First-principles data

Q: What does optB88-vdW on rev-vdW-DF2 geometries give for an ordered monolayer of the carboxylic acid C5H10O2 (R-COOH → RCOO* + ½ H2, R = butyl) on bare Ta(110) (5.21 molecules per nm², 2 per cell) (remark: this kind of calculation missed its lab check; such changes were mostly too negative; noisy by about 0.05 eV; a carboxylate has bent over, and binds through its carbon too)?
A: The change in work function after coating (Δφ) is -2.16 eV.

Q: What does CCSD(T)//ωB97X-D3(BJ) give for the gas-phase EI fragmentation pathway SbH₃ + e⁻ → SbH₂ + H⁺ + 2e⁻ (remark: not checked against measurements)?
A: The thermochemical threshold Eth(0 K) is 16.38 eV.

Task: estimate the DFT (PBEsol) result for the band of the bend of OH bonded to two Al (the lower in wavenumber of 2 such; 2 modes per cell) at the reacting site before the step O-H* + Hf(OMe)4 → O-Hf(OMe)3* + MeOH on α-Al₂O₃(0001) (hydroxylated, bridging OH: 15.3 nm⁻²) (1.4 nm² cell) (remark: such values missed their lab check in r2SCAN+rVV10; less sure, as it couples to atoms that were held).
Answer: harmonic vibrational frequency (intensity-weighted average) 761 cm-1

Q: What does hybrid DFT (HSE06) give for interstitial P in α-quartz GeO2 (space group P3121) (remark: this charge state isn't settled)?
A: The minimum P–O interatomic distance in charge state +5 is 1.50 Å, the minimum P–O interatomic distance in charge state +4 is 1.53 Å, the minimum P–O interatomic distance in charge state +3 is 1.61 Å, the minimum P–O interatomic distance in charge state +2 is 1.62 Å, the minimum P–O interatomic distance in charge state +1 is 1.54 Å and the minimum P–O interatomic distance in charge state -1 is 1.55 Å.

Task: estimate the HSE06 ΔSCF on r2SCAN geometries result for a vacancy of La in rhombohedral LaAlO3 (space group R-3c) (charge -3, atom: Al with 6 O at 1.86 to 1.94 Å, 3.2 Å from the defect) (remark: such values missed their lab check, which had only other elements).
Answer: ΔBE(Al 2p) vs. defect-free bulk -0.32 eV

Q: What does r2SCAN+rVV10 give for Sc-doped tetragonal (P42/nmc) Hf₀.₅Zr₀.₅O₂ with Sc on 6.25% of cation sites and compensating vacancies on 1.56% of O sites (clamped to the polar phase's (001) plane at -1% biaxial strain, in its own lowest orientation, one quasi-random Hf15Zr15Sc2O63 cell)?
A: The effective coordination number of oxygen is 3.4 and the mean interatomic distance from O to its bonded neighbors is 2.142 Å.

Task: estimate the r2SCAN-D4//ωB97X-D3(BJ) result for dissociative electron attachment to gas-phase IrF₃(NH₂) producing IrF₃⁻ and NH₂ (remark: not checked against measurements; a ground state's spin is unsure).
Answer: thermochemical threshold Eth(0 K) 0.59 eV

Task: estimate the rev-vdW-DF2 result for CH₂CO adsorbed on δ-Ni₂Si(100) (b < a < c setting) with Ni termination (remark: this method missed its lab check on binding energies).
Answer: harmonic Gibbs free energy of adsorption at 10 Pa and 200 °C -0.10 eV, harmonic Gibbs free energy of adsorption at 10 Pa and 300 °C 0.16 eV and harmonic Gibbs free energy of adsorption at 10 Pa and 400 °C 0.42 eV

Task: estimate the DFT (r2SCAN) result for a pair made of substitutional S on the O site and a F interstitial (S_O–Fᵢ) in m-hafnium oxide (charge -1, on the O site with 3 Hf at 2.04 to 2.14 Å, atom: F with 3 Hf at 2.14 to 2.55 Å, 5 O at 2.26 to 2.58 Å and 1 S at 2.61 Å, part of the defect).
Answer: ground-state Bader charge of F -0.80 e

Task: estimate the r2SCAN+rVV10 result for a polar o-phase (Pca21) ZrO₂ (011) film with 6 layers of metal ions and vacuum on both sides (polar axis c, with 3 H2O taken up on each face and 1 × (H⁺ taken off on the positive face and H⁺ added on the negative face) per 38 Å² cell) (remark: not checked against measurements).
Answer: average Bader charge per cation in cation layer 1 from the P+ surface 2.68 e, average Bader charge per cation in cation layer 2 from the P+ surface 2.69 e, average Bader charge per cation in cation layer 3 from the P+ surface 2.68 e, average Bader charge per cation in cation layer 4 from the P+ surface 2.68 e, average Bader charge per cation in cation layer 5 from the P+ surface 2.68 e and average Bader charge per cation in cation layer 6 from the P+ surface 2.67 e

Q: What does harmonic transition-state theory on optB88-vdW//rev-vdW-DF2 give for the reaction Ir(CH3C(O)CHC(CH2)O)(acac)2* → Ir(acac)2* + CH3C(O)CHC(CH2)O* on Si-terminated IrSi(011) (axes b < a < c) (acac: acetylacetonate) (remark: the same calculation in rev-vdW-DF2 missed its lab check on barriers; the barrier may be too low, as DFT didn't follow the whole path; DFT didn't follow the whole path)?
A: The log10 kf(200 °C) in s⁻¹ is -0.7, the log10 kf(300 °C) in s⁻¹ is 1.6, the log10 kf(400 °C) in s⁻¹ is 3.2 and the common logarithm of the rate constant of the back reaction in s⁻¹ per site, at 300 °C and unit coverages is -18.1.

Task: estimate the r2SCAN+rVV10 result for a free-standing (001) film of 4 cation layers cut from polar orthorhombic (Pca21) Hf0.5Zr0.5O2 (polar axis c, Hf and Zr in alternate planes, 1×2 cell, with 1 × (O²⁻ added on the positive face and O²⁻ taken off on the negative face) per 53 Å² cell) (remark: not checked against measurements; it may have no barrier to the lower form; only metastable).
Answer: layer-averaged bond length for cation layer 1 (layer 1 at the positive polar face) 2.058 Å, layer-averaged bond length for cation layer 2 (layer 1 at the positive polar face) 2.121 Å, layer-averaged bond length for cation layer 3 (layer 1 at the positive polar face) 2.137 Å and layer-averaged bond length for cation layer 4 (layer 1 at the positive polar face) 2.072 Å

Task: estimate the DFT (PBEsol) result for P at the Ir(111)/TiN(111) coincidence interface with N-terminated TiN (one solute atom per 1.02 nm², matched at 16:13 surface cells, rotated by 13.9°, TiN strained by 0.8% and 0.8%) (remark: the same calculation in r2SCAN missed its lab check; an idealized interface, with no sites tried inside the TiN).
Answer: effect of solute on work of separation, per solute atom, Rice-Wang (positive = cohesion-enhancing, negative = embrittling), Ir-side fracture surface carrying the solute -0.44 eV

Q: What does scalar-relativistic r2SCAN give for an isolated pair of neutral Cu and Rb atoms (lowest electronic state found, spin-unrestricted)?
A: The expectation value of the total spin-squared operator S² at r = 0.25 Å is 0.00, the expectation value of the total spin-squared operator S² at r = 0.3 Å is 2.01, the expectation value of the total spin-squared operator S² at r = 0.35 Å is 2.01, the expectation value of the total spin-squared operator S² at r = 0.4 Å is 2.01, the expectation value of the total spin-squared operator S² at r = 0.45 Å is 2.01 and the expectation value of the total spin-squared operator S² at r = 0.5 Å is 2.01.

Task: estimate the r2SCAN with semicore states result for a Ga atom (bonded to 4 O at 1.84 to 1.85 Å) in amorphous indium gallium zinc oxide with an atomic ratio of In:Ga:Zn = 1:2:1 (defect-free, quenched sample 1) (remark: such values missed their lab check; a learned potential made the glass).
Answer: C_Q (e²qQ/h) of ⁷¹Ga 11.9 MHz

Q: What does DFT (r2SCAN) give for interstitial H next to interstitial H in Cu2O (space group Pn-3m) (charge 0, C1 symmetry) (remark: the structure may be metastable in r2SCAN; the defect has a further local mode, which wasn't calculated)?
A: The H–O bond length at the defect is 0.980 Å, the average H–Cu distance over 2 Cu neighbors of the defect H atom closest to Cu is 1.574 Å and the net integrated spin magnetization is 0 μ_B.